First-principles data

1. Ta7Ge (tantalum germanide) [Pm-3]: PBEsol Poisson's ratio (Voigt–Reuss–Hill average) 0.310, polycrystalline longitudinal sound velocity 4.486 km s⁻¹, transverse wave speed cT in a polycrystalline solid 2.355 km s⁻¹, Debye characteristic temperature from elastic data 302.5 K
2. intermetallic Hf5TiRh8In2 [P2/m], +2.4% biaxial strain in the (100) plane: HSE06 N(E) within ~0.4 eV of EF 0.457 states/eV per atom
3. Ag2In2S3Te [C2]: PBEsol bulk elastic modulus 56 GPa
4. intermetallic NbNi2Al [P4/mmm]: PBEsol V/N 12.7 Å^3/atom